DFT results

According to vdW-DF2, iPrOH adsorbed on bare W(110) (coverage 0.88 per nm², intact) has a shortest O(adsorbate)-W(surface) bond length of 2.28 Å.